With r2SCAN, we obtain for B3Ir [P6_3/mmc] a modulus of elasticity in shear of 136 GPa and a modulus of elasticity of 354 GPa.
With r2SCAN, we obtain for rock-salt InN a modulus of elasticity in shear of 110 GPa and a modulus of elasticity of 275 GPa.
With r2SCAN+rVV10, we obtain for SmIrSb [Pnma] a modulus of elasticity in shear of 56 GPa and a modulus of elasticity of 147 GPa.
Calculations on ε-Co [P4_132] with r2SCAN yield a modulus of elasticity in shear of 74 GPa and a modulus of elasticity of 198 GPa. Measurements on Co (P63/mmc) find a shear modulus of 75 GPa. Measurements on Co (hcp, P63/mmc) find a Young's modulus of 209 GPa (polycrystal, 293 K, annealed).